Crystal  Symmetry  observed  Theory  Lattice constant a [Å]  Lattice constant c [Å]
millerite (NiS)  R3m  a = 9.616, c = 3.152 Å (millerite, 298 K, X-ray diffraction)  BLYP  9.797  3.229